Computed values

With GGA-PBEsol, we obtain for a neutral native O interstitial (Oᵢ) in trigonal Ba₃ScTa₂O₉ (#164) (supercell of 30 atoms) a N(E) within ~0.4 eV of EF of 0.000 states/eV per atom.